Calculated properties

crystal  space group  system  method  result
In2Ga2SSe3  P1  As(S) (site 2 of 2), 1 out of 4  r2SCAN+D3(BJ)  lattice constant a 3.851 Å; lattice constant b 6.733 Å; lattice constant c 16.57 Å; mean distance from the doped site to its 3 nearest neighbours 2.470 Å; change in volume per atom -0.339 %
WTi2SiC4  Pm  -  r²SCAN  lattice constant a 5.765 Å; lattice constant b 3.224 Å; lattice constant c 10.63 Å